RPBE//rev-vdW-DF2 predicts that the reaction Ru(Me-amd)2(CO)2* → Ru(CH3NC(CH3)NCH2)(Me-amd)(CO)2* + H* on Ru(10-15) precovered with 5.9 Al per nm² (1.69 nm² cell, Me-amd: N,N'-dimethylacetamidinate) has an activation barrier from the adsorbed reactant of 0.84 eV and an energy of the transition state relative to the gas-phase reactant of -0.20 eV. rev-vdW-DF2 predicts that the reaction Ru(EtCp)2* → Ru(EtCp)* + (EtCp)* on Al/Ru-terminated RuAl(110) (remark: this method missed its lab check; the saddle is mainly another motion than the bond's breaking) has an activation barrier from the adsorbed reactant of 1.91 eV and an energy of the transition state relative to the gas-phase reactant of 0.61 eV. rev-vdW-DF2 gives the reaction [CH3][N]1[SiH]2[N]([CH3])[C]12[CH3]* → cyclo[C(CH3)N(CH3)SiHN(CH3)]* on Co(0001) (remark: this method missed its lab check; it probably has a faster way to split; an earlier saddle may be higher; further bonds break past the saddle) an activation barrier from the adsorbed reactant of 0.56 eV and an energy of the transition state relative to the gas-phase reactant of -2.86 eV. rev-vdW-DF2 predicts that MoO2Cl2* dissociation into MoOCl2* and O* on the Si-terminated (112) surface of tetragonal MoSi2 with 4.8 preadsorbed Cl atoms per nm² (periodic surface cell of 1.24 square nanometres) (remark: this method missed its lab check on clean surfaces' barriers; the surface itself rearranges; the layer rearranges into a higher form than its reference, and a lower one may exist; the saddle has no imaginary mode on a rigid slab) has an activation barrier from the adsorbed reactant of 0.33 eV. rev-vdW-DF2 gives CFO(a) → CF(a) + O(a) on the Pt(111) facet (remark: this method missed its lab check) an activation barrier from the adsorbed reactant of 2.26 eV. optB88-vdW//rev-vdW-DF2 gives the reaction Ni(tmeda)Cl2* → Ni(tmeda)Cl* + Cl* on Ni/Si-terminated NiSi(111) precovered with 2.6 Si per nm² (1.54 nm² cell, tmeda: tetramethylethylenediamine) (remark: the same calculation in rev-vdW-DF2 missed its lab check on clean surfaces' barriers; an adsorbed state may be short-lived; the surface itself rearranges; further bonds break past the saddle) an activation barrier from the adsorbed reactant of 0.17 eV. rev-vdW-DF2 predicts that the reaction Ir(CH2CHCHCH2)(Cp)* → Ir(cyclo[CCHCHCHCH])(CH2CHCHCH2)* + H* on Ir(211) precovered with 5.5 H per nm² (periodic surface cell of 1.82 square nanometres) (remark: this method missed its lab check on clean surfaces' barriers) has an activation barrier from the adsorbed reactant of 0.64 eV, an energy of the transition state relative to the gas-phase reactant of -2.68 eV and an energy of the transition state less that on the clean surface, both relative to the gas of 1.48 eV. RPBE//rev-vdW-DF2 gives the reaction CO2* → CO* + O* on Rh(100) (remark: the reactant is unbound in this method, so this means little) an activation barrier from the adsorbed reactant of 0.20 eV.